MgScPd4Ga2 (space group R-3m), (10-10) surface, 6.4 Å film by r2SCAN meta-GGA → workfunction 3.8 eV
Ca<sub>5</sub>Ir<sub>3</sub>O<sub>12</sub> (space group No. 189), Cl-on-O substitution (4-fold site), 1-in-24 replacement by r2SCAN meta-GGA → substitution energy 1.3 eV
HfZrPd12In2 (space group I4/mmm) by HSE12 → average volume per atom 16 Å³/atom
K<sub>3</sub>Na<sub>3</sub>As<sub>2</sub>PH<sub>3</sub> (space group No. 146) by mTASK → CBM effective mass 0.59 m_0
SrScAgTe3 (space group P21/m) by r2SCAN-L → CBM effective mass 0.55 m_0
Pt2NiAl3 (space group P4/mmm) by SevenNet-0 (machine-learned potential) (remark: doubtful: it relaxed to a cell whose proportions differ from the given one's by over 8%) → C11 153.2 GPa, C12 166.2 GPa, C13 153.7 GPa, C33 198.4 GPa, C44 -56.97 GPa
Ta<sub>2</sub>Pd (100) (space group No. 69), t<sub>film</sub> = 12.7 Å by HSE06 hybrid DFT → mean density of states in a window of roughly ±0.2 eV centred on E<sub>F</sub> 0.615 states/eV per atom
Zr<sub>5</sub>TiN<sub>6</sub> (space group No. 164), neutral N vacancy (site 2 of 3), supercell size: 36 atoms, reference: pure elements by DFT-LDA (remark: doubtful: it includes the strain energy of another functional's geometry) → energy of formation 3.6 eV
Cr<sub>2</sub>CoB<sub>2</sub> (101) (space group No. 127), t<sub>film</sub> = 7.8 Å by r2SCAN+rVV10 (remark: doubtful: it includes the strain energy of another functional's geometry) → surface energy γ 3.7 J/m^2
PuTe (space group Fm-3m), Y substituting for Pu, 1 in 16 by r2SCAN meta-GGA → mean density of states in a window of roughly ±0.4 eV centred on E<sub>F</sub> 1.325 states/eV per atom, spin polarisation near the Fermi level 81.91 %, total magnetic moment per cell 88.01 Bohr magnetons, maximum atom-resolved spin moment 5.406 Bohr magnetons
SrCrO4 (space group I41/a), V substituting for Cr, 1 in 4 by r2SCAN meta-GGA → substitution energy -0.1 eV
ScCoH3 (space group Cmcm), neutral H vacancy (4-fold site), 40-atom cell by DFT (PBEsol) (remark: doubtful: the average over energy may be far from the value at the Fermi level itself, and can even change the other way) → mean density of states in a window of roughly ±0.4 eV centred on E<sub>F</sub> 0.257 states/eV per atom
KBiS<sub>2</sub> (space group No. 164) by LAK (remark: doubtful: it includes the strain energy of another functional's geometry) → E<sub>form</sub> -0.9 eV atom⁻¹
Mg<sub>2</sub>Zn<sub>4</sub>S<sub>3</sub>Se<sub>3</sub> (space group No. 8), neutral Se vacancy (next to 1 Mg and 3 Zn), 48 atoms per supercell by r2SCAN meta-GGA → theoretical largest energy gap near the Fermi level 2.421 eV, theoretical E<sub>gap</sub> (HOMO-LUMO) 2.421 eV
NbMo<sub>2</sub>Se<sub>6</sub> (space group No. 8), 2D slab, 1L by HSEsol → theoretical band gap E<sub>g</sub> 0.0 eV
Nb<sub>3</sub>S<sub>4</sub> (space group No. 164), 2D slab, 1L by DFT-LDA → mean density of states in a window of roughly ±0.2 eV centred on E<sub>F</sub> 0.288 states/eV per atom